With r2SCAN+rVV10, we obtain for a surface Si atom (bonded to 4 O, and to O of the adsorbate; 1.5 Å below the adsorbate-free surface's top heavy atom) beside intact adsorbed MeOH on dehydrated amorphous SiO2 with strained, exposed Si sites and 1.4 free OH/nm² (adsorption density 0.69 nm⁻²) (remark: one small patch, and a learned potential made the glass; the surface is metastable, as it has a lower form) a shortest Si-O bond distance of 1.68 Å, a longest Si–O bond of 1.74 Å and a length of the Si-O bond to the adsorbed species of 1.84 Å.